compound & space group & theory & result \\
\hline
CaLa2SnO6 & R3 & r2SCAN & minimum optical phonon frequency ω_min at the Γ point (imaginary modes negative) 80.35 cm-1; one-third of the trace of the high-frequency dielectric tensor 4.139; orientationally averaged refractive index in the long-wavelength limit 2.034; birefringence (ne − no) -0.077 \\
Na2Li2SnO4 & C2/m & r2SCAN & static dielectric constant 7.1 \\
Cs2MoOF5 & I4mm & PBEsol+SOC & total magnetic moment per atom 0.11 μB/atom \\
Al2Ir & Pmmm & r2SCAN & mean atomic volume 14.1 Å^3/atom \\